With HSE, we obtain for a complex of Pt at a substitutional site and Ga at a substitutional site in Si-I (net spin 1 μB at charge 0 and 0 μB at charge -1) (remark: the spin is unsure; from an extrapolated curve; such barriers missed their lab check, and real ones can be far lower) a classical barrier to electron trapping by the defect in charge state 0, from configuration-coordinate curves of 0.07 eV.